DFT results

Compound  Space group  System  Theory  Remark  Result
monoclinic PbGeAl₂F₁₀  C2  -  PBEsol  -  computed VBM–CBM gap 4.77 eV
RuCo4Ni3  C2/m  -  r²SCAN  -  average distance from the Ru site to its 12 nearest neighbors 2.528 Å
orthorhombic Al₂Ru₃B₂  Cmmm  -  PET-MAD-S 1.6 (machine-learned potential)  -  E_f -0.52 eV per atom
cubic Cu₄PdU  F4̄3m  -  PBEsol  -  E_f -0.05 eV per atom
monoclinic AlCdCuS₃  Cm  -  SevenNet-l3i5 (machine-learned potential)  -  E_f -0.74 eV per atom
Pb6SSeTe4  Cm  -  PBE0  -  computed VBM–CBM gap 1.65 eV
tetragonal Al₂RhRu₂Nb  P4mm  -  PET-OMat-S (machine-learned potential)  without LO-TO splitting  highest phonon wavenumber at q = 0 (without LO–TO splitting) 375 cm^-1
tetragonal MnCaO₂  P4/mmm  spins parallel  optPBE-vdW  -  computed VBM–CBM gap 0.00 eV
rhombohedral Zn₂Pb₃Te₅  R3̄m  -  PET-MAD-S 1.6 (machine-learned potential)  without LO-TO splitting  highest phonon wavenumber at q = 0 (without LO–TO splitting) 125 cm^-1
trigonal ordered Ga₀.₅Al₀.₅P  P3m1  -  PBEsol  -  hole eff. mass (directional harmonic avg.) 0.323 m0
hexagonal CuNaSe  P6₃/mmc  -  HSE06  doubtful: it includes the strain energy of another functional's geometry  E_f -0.78 eV per atom
trigonal SnTlCsF₆  P312  -  HSE06  -  computed minimum direct band gap 6.328 eV